First-principles data

crystal; system; functional; remark; result
CaF2 (111) surface; ligand transfer F* + Hacac → acac* + HF, which hands acac to a top Ca atom (originally bonded to 7 F), 1.52 nm² slab cell; rev-vdW-DF2//r2SCAN+rVV10; "r2SCAN+rVV10 missed its lab check on barriers; a lower path may exist"; "activation barrier (from the adsorbed state) 0.73 eV; transition-state energy (relative to the separated reactants) 0.04 eV; reverse barrier (from the adsorbed products) 0.10 eV; overall barrier (largest rise from any state to a later one, desorption included) 1.35 eV"
gaseous Zr(OiPr)3; name: triisopropoxozirconium; binary-encounter-Bethe (BEB) theory on G0W0 levels//ωB97X-D3(BJ); not checked against measurements; "peak total electron-impact ionization cross section 37.5 Å²; electron energy at the peak of the ionization cross section 76 eV"
amorphous In-Ga-Zn oxide (In:Ga:Zn = 5:1:3); "O atom (bonded to 2 In and 1 Ga; 3.18 Å from the defect) at an O vacancy with one H 2.5 Å away (charge -1; as H on metal; the missing O was bonded to 3 In and 1 Zn; the metals nearest to the vacant site are In at 1.6 Å, In at 1.8 Å, Zn at 2.7 Å, In at 2.7 Å and In at 3.3 Å)"; LAK on r2SCAN geometries; "such values missed their lab check; a learned potential made the glass; metals trap two of the electrons, and in HSE06 such forms are almost never as stable as charge +1"; quadrupole coupling C_Q of ¹⁷O 3.35 MHz
rock salt Al0.75Sc0.25N with Zn on 8.33% of the cation sites and Hf on 8.33% of the cation sites; stress-free, one quasi-random Al28Sc12Hf4Zn4N48 cell; r2SCAN+rVV10; this method missed its lab check; energy relative to the wurtzite phase 100.8 meV per formula unit
Si2H6* → 2 SiH3* reaction on the mixed nickel/silicon-terminated NiSi(111) carrying 8.6 CO nm⁻²; slab cell with a surface area of 1.16 nm²; harmonic transition-state theory on optB88-vdW//rev-vdW-DF2; "the same calculation in rev-vdW-DF2 missed its lab check on clean surfaces' barriers; the surface itself rearranges; the layer rearranges into a higher form than its reference, and a lower one may exist; the saddle has no imaginary mode on a rigid slab; DFT didn't follow the whole path"; log10 of the backward rate constant in s⁻¹ (300 °C, per site at unit coverages) -12.1
4H-SiC (P63mc) with Be on 1.56% of the C sites (7.6×10²⁰ cm⁻³); periodic array of neutral dopants, site beside 4 Si (quasi-cubic), at the undoped r2SCAN lattice, site symmetry 3m, no spin-orbit coupling; HSE06 on r2SCAN geometries; "not checked against measurements; another form is close in energy, and other methods may prefer it; the valence band edge is ill-defined"; "computed mean energy of the lowest minority-spin Be p level in the gap (above the valence band edge) 0.82 eV; computed bottom of the lowest minority-spin Be p level in the gap (above the valence band edge) 0.79 eV; computed top of the lowest minority-spin Be p level in the gap (above the valence band edge) 0.83 eV; filling of the lowest minority-spin Be p level in the gap 100 %; share on Be of the lowest minority-spin Be p level in the gap 28 %"
clean Cu(111); band of the Mo-C stretch of C bonded to Mo and O (one mode per cell) at the reacting site after the step Mo(CO)6 → Mo(CO)5* + CO*, 0.9 nm² per periodic cell; r2SCAN+rVV10; the product may have lower forms; "mean length of the stretching bonds 2.041 Å; Cartesian force constant between the bond's two atoms (along the bond) 6.1 eV/Å²"
amorphous ZrO2 on an amorphous Al2O3 substrate; "O atom (bonded to 3 Al at 1.77 to 1.84 Å; 2.6 Å from the defect's centre; 3.8 Å into the amorphous Al2O3 from the other interface) at an O vacancy (charge +2; 5.2 Å into the amorphous Al2O3 from the interface) in a stack"; HSE; "one small model of the interface; includes a wider rearrangement of the stack"; intrinsic-atomic-orbital (IAO) charge of O (ground state) -0.91 e
atomic H on acac-precovered Mo(321) (1.8 acac/nm²); 1.67 nm² cell, acac: acetylacetonate; RPBE//rev-vdW-DF2; "the same calculation in rev-vdW-DF2 missed its lab check on clean surfaces; the layer has a lower arrangement that the search missed; the clean surface's cell may differ in width"; change in adsorption energy from the clean surface (positive if weaker) 0.34 eV
the intermediate in the aqueous cleavage of the Si-C bond of Si(OH)3-CH3 (a cluster model of a low-k organosilicate) by OH⁻; "1 further explicit water, etchant at 1 mol/L, associative path; at this point: adduct"; ωB97M-V/SMD//B3LYP-D4; -; "Si-C Wiberg bond order (bond to the leaving group) 0.73; intrinsic atomic orbital charge on the central Si 1.78 e; intrinsic atomic orbital charge on the leaving C -0.93 e"
zero-bias MIM junction of FE Hf0.5Zr0.5O2(111) (Pca2_1) with Ru(0001) on both sides; 6 cation planes thick, ordered alloy, hcp Ru strained to fit the film, abrupt single-domain model, polarization counted from cubic fluorite, with Mo in place of all the outermost cations and 1 O added for each outermost cation at its top interface; RPBE on r2SCAN+rVV10 geometries; "not checked against measurements; rough, as the potential in the film isn't linear; such voltages were far off in lab checks, mostly with the wrong sign"; built-in voltage (top electron barrier minus bottom, at zero displacement field) 0.35 V
amorphous In-Ga-Zn-O (In:Ga:Zn = 3:2:1); "O atom (bonded to 2 In and 2 Ga; 3.27 Å from the defect) at interstitial H (charge -1; as a hydroxyl; nearest metals Ga at 2.3 Å, Zn at 2.6 Å, In at 2.7 Å, Ga at 2.7 Å and Ga at 3.0 Å)"; r²SCAN; "not checked against measurements; a learned potential made the glass; it may ionize in a larger cell; metals trap two of the electrons, and in HSE06 such forms are almost never as stable as charge +1; without the cell's charged background, about 0.2 eV higher per unit of positive charge; with the core hole its sign may differ"; "initial-state O 1s binding-energy shift (relative to its element's mean in the defect-free film) 0.32 eV; initial-state O 1s binding-energy shift (relative to the same atom without the defect) -0.05 eV"
vapor-phase ligand metathesis of Sn(CH3)4 with Si2H6 giving SnH(CH3)3 and CH3SiH2SiH3; -; transition-state theory with Eckart tunneling on CCSD(T)//ωB97X-D3(BJ); "not checked against measurements; its basis overbinds saddles with such heavy atoms, so the barrier is probably too low"; "log10 of the rate constant in cm³ molecule⁻¹ s⁻¹ (100 °C, high-pressure limit) -49.1; log10 of the rate constant in cm³ molecule⁻¹ s⁻¹ (200 °C, high-pressure limit) -41.7; log10 of the rate constant in cm³ molecule⁻¹ s⁻¹ (300 °C, high-pressure limit) -36.8; log10 of the rate constant in cm³ molecule⁻¹ s⁻¹ (400 °C, high-pressure limit) -33.4"
polar orthorhombic (Pca21) ZrO2 with V on 3.12% of the cation sites and N on 1.56% of the anion sites; cell and ions relaxed to zero stress, single Zr31VO63N SQS cell, single-domain state, 1 along the long axis, 3 along P measured from the fluorite phase; r²SCAN; not checked against measurements; "elastic constant C11 320 GPa; elastic constant C22 376 GPa; elastic constant C33 375 GPa; elastic constant C23 123 GPa; elastic constant C13 93 GPa; elastic constant C12 120 GPa"
CHCHCHCHCCHCH adsorbed on Al/Cu-terminated η2-CuAl(001) (axes b < c < a); -; optB88-vdW//rev-vdW-DF2; the same calculation in rev-vdW-DF2 missed its lab check; formation energy (against CH4(g) and H2(g)) 7.84 eV
an antiparallel bilayer of Bi2Te3 sliding from AbCaB CbAcB to AbCaB AcBaC stacking; sites lettered from the bottom, anions in capitals; rev-vdW-DF2; "not checked against measurements; sensitive to the choice of valence shells"; "interlayer binding energy 20.45 meV/Å²; sliding barrier 35.89 meV per unit cell; sliding barrier per area 2.162 meV/Å²; peak interlayer shear stress 437 MPa"